Calculated properties

Q: What does r2SCAN give for tetragonal InPt2Ti2 [P4/mbm, #127]?
A: The cell volume per atom is 17.1 Å^3/atom.

Q: What does HSE06 with spin-orbit coupling give for orthorhombic MgLiPO4 [Cmcm, #63]?
A: The ΔE_g (smallest vertical gap minus band gap, HSE06 with SOC) is 0.24 eV and the decrease in the HSE06 bandgap on including SOC is 0.00 eV.

Task: estimate the HSE06 result for hexagonal Cu3La2As3 [P6_322, #182].
Answer: calculated electronic band gap 0.12 eV

Q: What does r2SCAN give for monoclinic Pt6Rh9Ti3H2 [C2, #5]?
A: The magnetic moment is 0.00 Bohr magnetons per atom.